According to revPBE, SrNbO2Se (P4/mmm) has a calculated band gap of 0.0 eV.
According to PBEsol, SrBaRu2O6 (P4/mmm) (-1% biaxial strain in the (001) plane) has a net magnetic moment of 0.3 μB per atom.
At the PBE level, scandium tantalate (ScTaO4) (Cmmm, No. 65) shows a lowest optical phonon at the zone centre (negative if imaginary) of -42.91 cm⁻¹.
At the SevenNet-0 (machine-learned potential) level, TiSnO4 (Cmmm, No. 65) shows a formation energy of -2.4 eV per atom.